crystal  space group  case  theory  remark  result
Cs2Te3  Cmc21  holes  HSE06+SOC  -  peak thermoelectric power factor per relaxation time at 300 K 15 ×10¹⁰ W/(m K² s); peak thermoelectric power factor per relaxation time at 600 K 18 ×10¹⁰ W/(m K² s); peak thermoelectric power factor per relaxation time at 900 K 18 ×10¹⁰ W/(m K² s)
In2TeSe2  C2/m  electrons  HSE06+SOC  -  peak thermoelectric power factor per relaxation time at 300 K for a thermopower magnitude of 100 μV/K or more 7.3 ×10¹⁰ W/(m K² s)
AgInTeS  Cc  holes  HSE06+SOC  -  peak thermoelectric power factor per relaxation time at 300 K 7.5 ×10¹⁰ W/(m K² s); peak thermoelectric power factor per relaxation time at 600 K 22 ×10¹⁰ W/(m K² s); peak thermoelectric power factor per relaxation time at 900 K 34 ×10¹⁰ W/(m K² s)
Sr3Ca3As4P2  P-62m  holes  r²SCAN+SOC  The undoped crystal's own electrons and holes change the coefficient by 10 μV/K or more up to 10¹⁹ per cm³ at 600 K and up to 10²⁰ at 900 K, and the second set's often at heavier doping and lower temperature too. Those values, of which some even have their sign reversed, hang on the gap, and on giving electrons and holes the same relaxation time. r2SCAN usually makes a gap too narrow. HSE06 gives these bands a gap of 0.65 eV  peak thermoelectric power factor per relaxation time at 300 K 4.3 ×10¹⁰ W/(m K² s); peak thermoelectric power factor per relaxation time at 600 K 14 ×10¹⁰ W/(m K² s); peak thermoelectric power factor per relaxation time at 900 K 24 ×10¹⁰ W/(m K² s)
ordered Mg0.25Hg0.75S  P-43m  electrons  HSE06+SOC  -  peak thermoelectric power factor per relaxation time at 300 K 1.5 ×10¹⁰ W/(m K² s); peak thermoelectric power factor per relaxation time at 600 K 4.0 ×10¹⁰ W/(m K² s); peak thermoelectric power factor per relaxation time at 900 K 7.3 ×10¹⁰ W/(m K² s)
Ba3Ga2HfO8  P-3m1  holes  HSE06+SOC  -  peak thermoelectric power factor per relaxation time at 300 K 9.4 ×10¹⁰ W/(m K² s); peak thermoelectric power factor per relaxation time at 600 K 10 ×10¹⁰ W/(m K² s); peak thermoelectric power factor per relaxation time at 900 K 11 ×10¹⁰ W/(m K² s)
CdZnSn2As4  I-4  electrons  r²SCAN+SOC  The undoped crystal's own electrons and holes change the coefficient by 10 μV/K or more up to 10¹⁸ per cm³ at 600 K and up to 10¹⁸ at 900 K, and the second set's often at heavier doping and lower temperature too. Those values hang on the gap, and on giving electrons and holes the same relaxation time. r2SCAN usually makes a gap too narrow. HSE06 gives these bands a gap of 0.45 eV  peak thermoelectric power factor per relaxation time at 300 K for a thermopower magnitude of 100 μV/K or more 0.37 ×10¹⁰ W/(m K² s); peak thermoelectric power factor per relaxation time at 600 K for a thermopower magnitude of 100 μV/K or more 1.1 ×10¹⁰ W/(m K² s); peak thermoelectric power factor per relaxation time at 900 K for a thermopower magnitude of 100 μV/K or more 3.6 ×10¹⁰ W/(m K² s)
Ca3Ge2P4  P21/c  holes  HSE06+SOC  -  peak thermoelectric power factor per relaxation time at 300 K 3.3 ×10¹⁰ W/(m K² s); peak thermoelectric power factor per relaxation time at 600 K 8.5 ×10¹⁰ W/(m K² s); peak thermoelectric power factor per relaxation time at 900 K 14 ×10¹⁰ W/(m K² s)